BaLa2Pt (R-3m), (11-20) surface, 4.2 Å film; r2SCAN+SOC; surface energy σ: 0.7 J/m²
NiPt3Fe4 (P4/mmm), (110) slab, 9.4 Å film; r²SCAN; surface energy σ: 2.3 J/m²
CsTeSe3 (P21/c), (001) surface, 6.5 Å film; r²SCAN; surface energy σ: 0.2 J/m²
AgAu3Sc2 (P4mm), (110) slab, 7.4 Å film; r²SCAN; surface energy σ: 1.2 J/m²
CdTe (Pbca), (110) slab, 9.0 Å film; r2SCAN+rVV10; surface energy σ: 0.4 J/m²
In2GaTe2Se (I4mm), (100) surface, 6.3 Å film; HSE06 (remark: doubtful: it includes the strain energy of another functional's geometry); surface energy σ: 0.2 J/m²
Sn2HfSiO8 (Immm), (001) slab, 10.0 Å film; HSE03 (remark: doubtful: it includes the strain energy of another functional's geometry); surface energy σ: 1.1 J/m²
Sn6Pd4La (I-42m), (001) slab, 10.0 Å film; r²SCAN; surface energy σ: 0.6 J/m²